Calculated properties

Calculations on the (111) bcc iron surface [Im-3m, cubic] (10.5 Å thick film) with EAM (force field) yield a surface energy of 2.00 J/m². When Fe (δ, Im-3m) is measured, the mean surface energy is 2.08 J/m² (polycrystal).
With MACE-MPA-0 (machine-learned potential), we obtain for the (010) TiSiN₂O surface [Cc, monoclinic] (8.7 Å thick film) a surface energy of 1.25 J/m².
With SevenNet-l3i5 (machine-learned potential), we obtain for the (100) surface of ZrO2 [P42/nmc] (9.0 Å film) a surface energy of 1.27 J/m². In experiments on ZrO2 (tetragonal, P42/nmc), the mean surface energy is 0.9 J/m² (nanostructure, surface enthalpy, nanocrystalline samples, area from XRD crystallite size, oxide melt solution calorimetry).
Calculations on the (100) HfTiGeSi₃ surface [C2, monoclinic] (4.3 Å thick film) with MACE-MPA-0 (machine-learned potential) yield a surface energy of 1.35 J/m².
With AM05, we obtain for the (0001) alpha-gallium oxide surface (6.7 Å thick film) (remark: doubtful: it includes the strain energy of another functional's geometry) a surface energy of 1.03 J/m².
With DFT-LDA, we obtain for the (100) Y₃Au₂ surface [P4/mbm, tetragonal] (4.0 Å thick film) (remark: doubtful: it includes the strain energy of another functional's geometry) a surface energy of 1.38 J/m².
Calculations on the (010) HZO surface [Pmmn, orthorhombic] (3.6 Å thick film) with CHGNet 0.3.0+D3(BJ) (machine-learned potential) yield a surface energy of 1.03 J/m².
Calculations on the (100) Co₂PtAl surface [I4/mmm, tetragonal] (7.3 Å thick film) with PET-OMat-S (machine-learned potential) yield a surface energy of 2.05 J/m².
With r²SCAN+D4, we obtain for the (11-20) surface of CuPt-ordered InGaSb2 [R3m] (8.9 Å film) (remark: doubtful: it includes the strain energy of another functional's geometry) a surface energy of 0.54 J/m².
Calculations on the (010) surface of NbW2Mo3 [Cmm2] (6.8 Å film) with PET-OMat-S (machine-learned potential) yield a surface energy of 2.86 J/m².
With PET-MAD-S 1.6 (machine-learned potential), we obtain for the (110) cubic boron arsenide surface [F-43m, cubic] (10.1 Å thick film) a surface energy of 1.61 J/m².
Calculations on the (001) surface of η-AuSn4 [Ccce] (13.1 Å film) with r²SCAN (remark: doubtful: it includes the strain energy of another functional's geometry) yield a surface energy of 0.49 J/m².
Calculations on the (11-20) NaSnP surface [P6₃mc, hexagonal] (9.8 Å thick film) with TPSS (remark: doubtful: it includes the strain energy of another functional's geometry) yield a surface energy of 0.61 J/m².
With GGA-PBEsol, we obtain for the (001) rutile-type silica surface (9.4 Å thick film) a surface energy of 2.93 J/m². As measured, SiO2 (phase not stated) has a mean surface energy of 0.287 J/m² (surface free energy in vacuo).
Calculations on the (11-20) K₂Ba₃Sr₃ surface [R3m, rhombohedral] (3.5 Å thick film) with SevenNet-l3i5 (machine-learned potential) yield a surface energy of 0.14 J/m².
With PET-OMat-S+D3(BJ) (machine-learned potential), we obtain for the (010) orthorhombic zinc monoantimonide surface (3.8 Å thick film) a surface energy of 0.53 J/m².
With GGA-PBEsol, we obtain for the (001) BaSiN₂ surface [Cmce, orthorhombic] (11.3 Å thick film) a surface energy of 1.46 J/m².
With optB88-vdW, we obtain for the (100) Rb₂PdTe₂ surface [Immm, orthorhombic] (8.0 Å thick film) (remark: doubtful: it includes the strain energy of another functional's geometry) a surface energy of 0.64 J/m².
With PET-OMat-S (machine-learned potential), we obtain for the (11-20) Co₂Al surface [P-3m1, trigonal] (7.9 Å thick film) a surface energy of 2.08 J/m².
Calculations on the (100) surface of Ag2CuAl [I-4m2] (3.8 Å film) with GGA-PBEsol yield a surface energy of 1.27 J/m².
With GGA-PBEsol, we obtain for the (001) CrGeTe₂ surface [Pnnm, orthorhombic] (8.1 Å thick film) a surface energy of 0.50 J/m².
Calculations on the (010) Ti₂SnGeO₈ surface [Immm, orthorhombic] (9.8 Å thick film) with GGA-PBEsol yield a surface energy of 1.12 J/m².
With PBE+D3(BJ), we obtain for the (11-20) Al₂PAs surface [P3m1, trigonal] (9.9 Å thick film) (remark: doubtful: it includes the strain energy of another functional's geometry) a surface energy of 0.94 J/m².
With SevenNet-l3i5 (machine-learned potential), we obtain for the (11-20) Fe₃Co₂Ni surface [P-3m1, trigonal] (6.0 Å thick film) a surface energy of 2.86 J/m².